Computed values

According to DFT (r2SCAN), CrWO4 [C2/m] has a formation energy of -2.35 eV/atom.